DFT results

LiSr2NTe (P4/mmm) was studied in PET-OMAD-S (machine-learned potential) (remark: without LO-TO splitting), where its highest-frequency Γ mode without LO–TO splitting equals 365 cm-1.
Within rMS-RPBEl, AlBAs₂ (No. 115) is found to have a calculated Eg of 0.8 eV.
Within hybrid DFT (HSE06), Ag₂Pd₃Zn (No. 123) is found to have a density of states within about 0.2 eV of the Fermi energy of 0.202 states/eV per atom.
Li₂In (No. 139) was studied in rev-vdW-DF2, where its density of states within about 0.2 eV of the Fermi energy equals 0.266 states/eV per atom and its mean carrier speed at the Fermi energy equals 9.803 10⁵ m/s.